Computed values

Compound	Symmetry	System	Method	Result
Nb-Ni compound NbNi2	Immm, no. 71	+1.2% biaxial strain in the (001) plane	vdW-DF-cx	V/N 12.8 Å3/atom
tin selenide (SnSe)	Fmm2, no. 42	-	r²SCAN+rVV10	electronic DOS in a window of about ±0.2 eV centered on the Fermi energy 0.058 states/eV per atom
Ca-Mg compound CaMg	Pm-3m, no. 221	-	HSE06	V/N 31.8 Å3/atom
La-Ni-Sn compound LaNiSn	P4/nmm, no. 129	-	PBEsol	mass per unit volume 7.940 g cm⁻³; average distance from each atom to its closest neighbor 2.689 angstrom; lattice parameter a 4.458 angstrom; cell length c 6.657 angstrom; average Sn-site bond length (4 nearest neighbors) 2.617 angstrom